Calculated properties

Q: What does PBE give for VRbI3 [No. 194]?
A: The magnetic moment per atom is 0.00 μ_B/atom.

Task: estimate the r2SCAN+rVV10 result for YbOI [No. 129] (remark: the magnetic order is undecided).
Answer: magnetic moment per atom 0.32 μ_B/atom